Task: estimate the DFT-LDA result for a neutral Sn vacancy (site 3 of 4) in Sn4Si3GeO16 (Imm2) (24-atom cell) (remark: doubtful: the moment doesn't fit the electron count, so bands are partly filled on this k-mesh).
Answer: net μ_spin per cell 3.796 μ_B and largest single-site spin moment (m_max) 0.457 μ_B

Task: estimate the MS2 result for a neutral Ga-on-As antisite defect in Ga₂Al₃P₃As₂ (Imm2, no. 44) (30-atom cell) (remark: doubtful: the moment doesn't fit the electron count, so bands are partly filled on this k-mesh).
Answer: net μ_spin per cell 1.667 μ_B and largest single-site spin moment (m_max) 0.214 μ_B

Task: estimate the LAK result for S replacing Br in Mg₄AsBr₃Cl₂ (P31m, no. 157) (1 in 9).
Answer: net μ_spin per cell 1 μ_B and largest single-site spin moment (m_max) 0.326 μ_B

Q: What does PBE+D3(BJ) give for Br replacing S (3-fold site) in Sb₂S₃ (C2/m, no. 12) (1 in 18) (remark: doubtful: the moment doesn't fit the electron count, so bands are partly filled on this k-mesh)?
A: The net μ_spin per cell is 0.639 μ_B and the largest single-site spin moment (m_max) is 0.130 μ_B.

Task: estimate the GGA-PBE result for a neutral vacant P site in zinc blende GaP (32-atom cell) (remark: doubtful).
Answer: net μ_spin per cell 0.333 μ_B and largest single-site spin moment (m_max) 0.049 μ_B

Task: estimate the GGA-PBEsol result for a neutral vacant Ti site in tetragonal perovskite BaTiO₃ (40-atom cell).
Answer: net μ_spin per cell 3.999 μ_B and largest single-site spin moment (m_max) 0.472 μ_B

Task: estimate the PBE+D3(BJ) result for a neutral vacant Zn site in ordered ZnS₀.₅Se₀.₅ (P4̄m2, no. 115) (32-atom cell) (remark: doubtful: the moment doesn't fit the electron count, so bands are partly filled on this k-mesh).
Answer: net μ_spin per cell 0.887 μ_B and largest single-site spin moment (m_max) 0.138 μ_B

Task: estimate the GGA-PBE result for a neutral vacant Zr site in HfZr₂Se₆ (P3̄m1, no. 164) (36-atom cell) (remark: doubtful: the moment doesn't fit the electron count, so bands are partly filled on this k-mesh).
Answer: net μ_spin per cell 1.75 μ_B and largest single-site spin moment (m_max) 0.326 μ_B

Task: estimate the GGA-PBEsol result for a neutral H interstitial in MnS (R-3m) (28-atom cell).
Answer: net μ_spin per cell 1 μ_B and largest single-site spin moment (m_max) 3.927 μ_B

Q: What does GGA-PBEsol give for a neutral Ga-on-P antisite defect (site 1 of 2) in ordered GaP₀.₇₅As₀.₂₅ (Amm2, no. 38) (32-atom cell) (remark: doubtful)?
A: The net μ_spin per cell is 0.366 μ_B and the largest single-site spin moment (m_max) is 0.038 μ_B.

Task: estimate the GGA-PBE result for a neutral Si vacancy in SiC7 (P-42m) (under +0.8% of biaxial strain in the (001) plane, 32-atom cell).
Answer: net μ_spin per cell 2 μ_B and largest single-site spin moment (m_max) 0.173 μ_B

Q: What does HSE give for a neutral vacant N site (site 2 of 5) in ordered In₀.₄Ga₀.₆N (Cm, no. 8) (30-atom cell) (remark: doubtful)?
A: The net μ_spin per cell is 0.999 μ_B.

Q: What does GGA-PBEsol give for a neutral Sn vacancy in rock-salt SnTe (Fm-3m) (32-atom cell) (remark: doubtful: the moment doesn't fit the electron count, so bands are partly filled on this k-mesh)?
A: The net μ_spin per cell is 0.910 μ_B and the largest single-site spin moment (m_max) is 0.052 μ_B.

Task: estimate the r²SCAN result for the neutral P self-interstitial in GaAl₂PAs₂ (P3m1, no. 156) (24-atom cell) (remark: doubtful).
Answer: net μ_spin per cell 0.996 μ_B

Task: estimate the r2SCAN+D3(BJ) result for a neutral vacant Y site (7-fold site) in Sc₄Y₂O₉ (R3, no. 146) (60-atom cell).
Answer: net μ_spin per cell 3 μ_B and largest single-site spin moment (m_max) 0.653 μ_B

Task: estimate the GGA-PBE result for In replacing Ni in Ni₂SiO₄ (Fd3̄m, no. 227) (1 in 8).
Answer: net μ_spin per cell 13 μ_B and largest single-site spin moment (m_max) 1.563 μ_B

Q: What does DFT-LDA give for As replacing Se in a sheet of Sb₂SeTe₂ (under +1.2% of biaxial strain in its plane, 1 in 7) (remark: doubtful)?
A: The net μ_spin per cell is 0.003 μ_B and the largest single-site spin moment (m_max) is 0.000 μ_B.

Task: estimate the DFT-LDA result for Nb replacing Sn in 4H-SnSe₂ (under -3% of biaxial strain in the (0001) plane, 1 in 8) (remark: doubtful: the moment doesn't fit the electron count, so bands are partly filled on this k-mesh).
Answer: net μ_spin per cell 0.754 μ_B and largest single-site spin moment (m_max) 0.205 μ_B

Q: What does GGA-PBEsol give for a neutral vacant Cd site (next to 4 Se) in Zn₂Cd₂Se₃Te (P3m1, no. 156) (32-atom cell) (remark: doubtful)?
A: The net μ_spin per cell is 0.332 μ_B and the largest single-site spin moment (m_max) is 0.042 μ_B.

Task: estimate the GGA-PBE result for N replacing O (site 2 of 4) in CdZnW₂O₈ (P2, no. 3) (12.5% N).
Answer: net μ_spin per cell 1 μ_B

Task: estimate the r²SCAN result for Sn replacing As in c-BAs (1 in 27) (remark: doubtful).
Answer: net μ_spin per cell 0.424 μ_B and largest single-site spin moment (m_max) 0.042 μ_B

Q: What does GGA-PBEsol give for Sc replacing Zr (site 2 of 2) in ordered Hf₀.₂₅Zr₀.₇₅O₂ (Pmm2, no. 25) (1 in 6) (remark: doubtful)?
A: The net μ_spin per cell is 0.333 μ_B and the largest single-site spin moment (m_max) is 0.035 μ_B.

Q: What does r2SCAN+D3(BJ) give for Te substituting for I (next to 2 Cd) in CdMgBr2I2 (Pmm2) (1 in 8)?
A: The net μ_spin per cell is 1 μ_B and the largest single-site spin moment (m_max) is 0.480 μ_B.

Q: What does r²SCAN give for a neutral Al vacancy (site 1 of 2) in InAl2BP4 (P3m1) (32-atom cell) (remark: doubtful: the moment doesn't fit the electron count, so bands are partly filled on this k-mesh)?
A: The net μ_spin per cell is 0.775 μ_B and the largest single-site spin moment (m_max) is 0.058 μ_B.